We ran PW91 on a HfZrNbN3(110) slab in I4mm (4.5-Å-thick slab) and found that its work function Φ is 2.3 eV.